gas-phase reaction Fe(iPr-amd)2 + NH3 → Fe(NH2)(iPr-amd) + HiPr-amd, iPr-amd: N,N'-diisopropylacetamidinato; transition-state theory on PBE0-D3(BJ) (remark: not checked against measurements; the saddle lies below the separated products; the reactants first form a complex; the barrier from the reactants' complex may be much higher); log10 of the rate per molecule in s⁻¹ at a co-reactant partial pressure of 100 Pa and 200 °C: 1.4
gas-phase reaction RuCl3 + H2 → RuHCl2 + HCl; transition-state theory on CCSD(T)//PBE0-D3(BJ) (remark: not checked against measurements; the program warned about an electronic state; oxidative addition wasn't searched); log10 of the rate per molecule in s⁻¹ at a co-reactant partial pressure of 100 Pa and 200 °C: -1.3; log10 of the rate per molecule in s⁻¹ at a co-reactant partial pressure of 100 Pa and 300 °C: -0.3; log10 of the rate per molecule in s⁻¹ at a co-reactant partial pressure of 100 Pa and 400 °C: 0.4
gas-phase reaction In(NMe2)3 + H2O → In(NMe2)2(OH) + HNMe2; transition-state theory on ωB97M(2)//PBE0-D3(BJ) (remark: not checked against measurements; the saddle lies below the separated products; the reactants first form a complex; the barrier from the reactants' complex may be much higher; at the collision or kT/h limit); log10 of the rate per molecule in s⁻¹ at a co-reactant partial pressure of 100 Pa and 200 °C: 7.0
gas-phase reaction AlMeCl2 + H2O → AlCl2(OH) + CH4; transition-state theory on r2SCAN-D4//PBE0-D3(BJ) (remark: not checked against measurements; the reactants first form a complex; the barrier from the reactants' complex may be much higher); log10 of the rate per molecule in s⁻¹ at a co-reactant partial pressure of 100 Pa and 200 °C: 5.0; log10 of the rate per molecule in s⁻¹ at a co-reactant partial pressure of 100 Pa and 300 °C: 4.5; log10 of the rate per molecule in s⁻¹ at a co-reactant partial pressure of 100 Pa and 400 °C: 4.2